Simulation summary

Task: estimate the r2SCAN meta-GGA result for ordered Zr<sub>0.25</sub>Ti<sub>0.75</sub>O<sub>2</sub> (space group No. 10) (-2% biaxial strain in the (010) plane).
Answer: volume 10.7 Å^3/atom

Task: estimate the PET-OMat-S (machine-learned potential) result for ordered Zr<sub>0.5</sub>Ti<sub>0.5</sub>Si<sub>2</sub> (space group No. 38).
Answer: volume 15.6 Å^3/atom

Q: What does r2SCAN meta-GGA give for ordered Sn<sub>0.375</sub>Ge<sub>0.625</sub> (space group No. 156) (at 1 GPa)?
A: The volume is 26.9 Å^3/atom.

Task: estimate the DFT-LDA result for ordered Mg<sub>0.5</sub>Hg<sub>0.5</sub>Se (space group No. 160) (+2% biaxial strain in the (10-10) plane).
Answer: volume 27.2 Å^3/atom